First-principles data

* wurtzite zinc telluride, +1.5% uniaxial strain parallel to [11-20]: Stillinger-Weber (force field) strain energy per atom 1.143 meV atom⁻¹, σ (uniaxial, tension positive) 0.892 GPa
* Cd3HgS2Se2 (space group R3m), +1% biaxial strain in the (10-10) plane: optB88-vdW strain energy per atom 1.185 meV atom⁻¹, mean in-plane stress (negative in compression) 0.633 GPa